First-principles data

At the r2SCAN level, MgFeCo2 (R-3m) shows a magnetic moment of 1.49 μB/atom.